Computed values

[DD-PBE0 on HSE06 geometries] bixbyite diindium trioxide (Ia-3), Co_In, charge -1, spin 3/2, on the In site with 6 O at a mean 2.19 Å, about C2 symmetry, nucleus: Co with 6 O at 2.09 to 2.24 Å, part of the defect and with the most spin (remark: transition-metal guests' couplings missed their lab check; the orbital term is left out, and may be large): isotropic HFC a_iso for cobalt-59 = -163 MHz, axial hyperfine interaction constant b for Co-59 (A∥ = a + 2b) = -8.75 MHz
[PBEsol on HSE06 geometries] rutile titanium(IV) oxide (P4_2/mnm), Co_Ti, charge +1, spin 1, about C1 symmetry, nucleus: Co with 6 O at 1.81 to 1.92 Å, part of the defect, 1.81 Å from the atom with the most spin (remark: transition-metal guests' couplings missed their lab check; this charge is never the stable one; the orbital term is left out, and may be large): isotropic HFC a_iso for cobalt-59 = -79.0 MHz, axial hyperfine interaction constant b for Co-59 (A∥ = a + 2b) = -36.6 MHz